When PtBa3O4 [I4/mmm] (+1% biaxial (001) strain at constant perpendicular cell length) is calculated with r²SCAN, the nearest-neighbor distance averaged over all atoms is 2.326 Å, the min. Pt–1NN distance is 2.057 Å and the maximum first-shell bond length around platinum is 2.057 Å.

When CdPb3Te4 [Pmmm] (+2% biaxial (001) strain at constant perpendicular cell length) is calculated with r²SCAN, the nearest-neighbor distance averaged over all atoms is 3.195 Å, the min. Cd–1NN distance is 3.121 Å and the maximum first-shell bond length around cadmium is 3.303 Å.

We ran r²SCAN on HgCu2GeTe2SSe [Cm] (+2.4% [001] uniaxial strain, lateral dimensions fixed) and found that its nearest-neighbor distance averaged over all atoms is 2.442 Å, its min. Ge–1NN distance is 2.300 Å and its maximum first-shell bond length around germanium is 2.622 Å.

We ran HSE on Cs2CuAuBr6 [I4/mmm] (on the lattice of Cs2CuAuI6) and found that its nearest-neighbor distance averaged over all atoms is 2.759 Å.

When Pt3ZrS8 [P-3m1] (at the lattice parameters of Hf3ZrS8) is calculated with r2SCAN+D3(BJ), the nearest-neighbor distance averaged over all atoms is 2.437 Å and the mean Pt-site bond distance (CN = 6) is 2.424 Å.

We ran GGA-PBEsol on Pb3MgSe2Te2 [R3m] (on the lattice of Pb3CdSe2Te2) and found that its nearest-neighbor distance averaged over all atoms is 3.015 Å and its mean Mg-site bond distance (CN = 6) is 2.928 Å.

When LuFClI [R3m] (at the lattice parameters of LaFClI) is calculated with rVV10, the nearest-neighbor distance averaged over all atoms is 2.768 Å and the mean Lu-site bond distance (CN = 3) is 2.462 Å.

We ran r²SCAN on MoWN2 [P-6m2] (on the lattice of ZrWN2) and found that its nearest-neighbor distance averaged over all atoms is 2.107 Å and its mean Mo-site bond distance (CN = 5) is 2.149 Å.

We ran r2SCAN+rVV10 on alpha-PbO (+3% biaxial (110) strain at constant perpendicular cell length) and found that its nearest-neighbor distance averaged over all atoms is 2.333 Å, its min. O–1NN distance is 2.333 Å and its maximum first-shell bond length around oxygen is 2.333 Å.

We ran r²SCAN on In3P2Bi [I-4m2] (at the lattice parameters of In3P2Sb) and found that its nearest-neighbor distance averaged over all atoms is 2.613 Å and its mean Bi-site bond distance (CN = 4) is 2.818 Å.

When Cd3SrS4 [P4/mmm] (at the lattice parameters of SrCa3S4) is calculated with r²SCAN, the nearest-neighbor distance averaged over all atoms is 2.751 Å and the mean Cd-site bond distance (CN = 6) is 2.874 Å.

We ran r²SCAN on Rh2NiTi3 [P4/mmm] (at the lattice parameters of Ti3IrRh2) and found that its nearest-neighbor distance averaged over all atoms is 2.674 Å and its mean Ni-site bond distance (CN = 12) is 2.739 Å.

When CdAg2SiS4 [Pmn21] (+2.4% biaxial (010) strain at constant perpendicular cell length) is calculated with r²SCAN, the nearest-neighbor distance averaged over all atoms is 2.308 Å, the min. Si–1NN distance is 2.144 Å and the maximum first-shell bond length around silicon is 2.162 Å.

When B2 CoAl [Pm-3m] (+1.2% shear strain between [110] and [001]) is calculated with r²SCAN, the nearest-neighbor distance averaged over all atoms is 2.431 Å, the min. Al–1NN distance is 2.431 Å and the maximum first-shell bond length around aluminum is 2.459 Å.

When Al2Ti [P6222] (at the lattice parameters of TiSi2) is calculated with r²SCAN, the nearest-neighbor distance averaged over all atoms is 2.557 Å and the mean Al-site bond distance (CN = 10) is 2.664 Å.

We ran r²SCAN on In2Sc3N5 [R3m] (on the lattice of Ga2Sc3N5) and found that its nearest-neighbor distance averaged over all atoms is 2.032 Å and its mean In-site bond distance (CN = 4) is 2.080 Å.